Calculated properties

Formula & System & Functional & Remark & Vacuum-referenced highest occupied level of the unreacted slab [eV] & Vacuum-referenced LUMO level of the slab prior to the reaction [eV] & Surface-normal dipole of the simulation cell at the TS minus that of the surface before reaction (positive outwards) [e Å] & Hirshfeld charge on the reacting Zr atom in the transition state [e] \\
\hline
amorphous SiO2 with 4.1 OH per nm² & reaction (O)2Zr(C5H5)(NMe2)* + H2O → (O)2Zr(C5H5)(OH)* + HNMe2 (co-reactant's ligand exchange; following O-H* + ZrCp(NMe2)3 → O-Zr(C5H5)(NMe2)2* + HNMe2 and then O-H* + O-Zr(C5H5)(NMe2)2* → (O)2Zr(C5H5)(NMe2)* + HNMe2; the grafted Zr is bonded to two O of the surface), 1.45 nm² cell & r2SCAN+rVV10 & one patch of a glass that a learned potential made; the reference surface relaxed to a lower form & -5.46 & -1.43 & -0.06 & 1.02 \\